We ran SCAN on Co6PdNi [Pmm2] (remark: doubtful: it includes the strain energy of another functional's geometry) and found that its energy of formation is 0.0 eV/atom.

We ran DFT-r2SCAN on W2Co3Cu [R-3m] and found that its transverse speed of sound in a polycrystal is 2.779 km/s and its elastic Debye temperature is 400.0 K.

When chalcopyrite AgAlSe2 [I-42d] is calculated with DFT-r2SCAN, the hole mass (harmonic mean over directions) is 0.472 m_e.

We ran HSE12s on La4YZr3Bi2Sb2 [C2] and found that its calculated band gap is 0.0 eV.

As measured, BCl3 (hexagonal, P63) at ambient pressure has a density of 1.8 g/cm³ (calculated from unit cell). We ran HSE06+D3 on boron(III) chloride [P6_3/m] (external pressure of 8 GPa) and found that its lattice constant a is 5.500 Å, its lattice constant c is 5.621 Å, its density is 2.643 g/cm³, its mean distance to the nearest neighbour is 1.716 Å and its mean distance from the Cl site to its first shell of neighbours is 1.716 Å.

As measured, Ni (Fm-3m) has a saturation moment per atom of 0.6 μB (bulk value). We ran DFT (LDA) on hexagonal close-packed nickel and found that its net moment is 0.6 μB/atom.

We ran DFT-PBEsol on Nb3WS6 [R3] and found that its energy of formation is -1.0 eV/atom.

When SrCd3Au4 [P3m1] is calculated with PET-OMAD-S (machine-learned potential) (remark: without LO-TO splitting), the top optical phonon is 157 cm-1.

We ran optB88-vdW on A15 V3Ir (remark: doubtful) and found that its density of states within about 0.2 eV of the Fermi level is 0.758 states/eV per atom.

When WCo3 [Pm-3n] (in the ferromagnetic phase) is calculated with DFT-PBEsol, the calculated band gap is 0.0 eV.

We ran DFT-HSE06 on CoTiCl6 [R-3] and found that its energy of formation is -1.5 eV/atom.

When ordered ZrPtS1.5Se2.5 [Pm] is calculated with r2SCAN+rVV10, the onset of strong absorption (10 per μm) is 1.508 eV, the reflectance at 589 nm is 50.28 %, the refractive index at 589 nm is 4.560, the extinction coefficient at 589 nm is 2.403, the refractive index at 193 nm is 1.978 and the extinction coefficient at 193 nm is 1.862.